PET-MAD-S 1.6 (machine-learned potential) run on In6N3PAs2 in P3m1, P3m1 order with 8% unlike pairs finished: E − E(P3m1 order, 33% unlike pairs) = -11.60 meV atom⁻¹
PET-MAD-S 1.6 (machine-learned potential) run on Ga3PAsSb in P3m1, P3m1 order with 8% unlike pairs finished: E − E(P3m1 order, 33% unlike pairs) = 1.910 meV atom⁻¹
hybrid DFT (HSE06) run on LiGeBiSe3 in Pm finished: E − E(P3m1 order, 33% unlike pairs) = 12.48 meV atom⁻¹
LAK run on InAlBAs3 in P3m1, P3m1 order with 50% unlike pairs (remark: doubtful: it includes the strain energy of another functional's geometry) finished: E − E(P3m1 order, 33% unlike pairs) = -33.90 meV atom⁻¹
OFR2 run on Pt3SeS3Te2 in P3m1, P3m1 order with 67% unlike pairs (remark: doubtful: it includes the strain energy of another functional's geometry) finished: E − E(P3m1 order, 33% unlike pairs) = -7.100 meV atom⁻¹
PET-OMat-S (machine-learned potential) run on Sn3S2Se2Te2 in P-3m1, P3m1 order with 17% unlike pairs (remark: doubtful: it includes the strain energy of another functional's geometry) finished: E − E(P3m1 order, 33% unlike pairs) = -0.605 meV atom⁻¹